DFT results

| Compound | System | Theory | Remark | ¹⁷O QCC (C_Q) [MHz] | Quadrupolar asymmetry parameter η$_Q$ |
|---|---|---|---|---|---|
| low-density amorphous InGaZnO$_4$ (5.53 g/cm³) | O atom (of a hydroxyl; neighbours Zn at 1.96 Å (which has 5 O), Zn at 2.11 Å (5 O), In at 2.26 Å (5 O); H at 0.974 Å; 0.97 Å from the defect) at interstitial H (charge +1; as a hydroxyl; nearest metals Zn at 2.3 Å, Zn at 2.4 Å, In at 2.5 Å, Ga at 2.7 Å and Ga at 3.4 Å) | HSE06 on r²SCAN geometries | such values missed their lab check; a learned potential made the glass | -5.00 | 0.51 |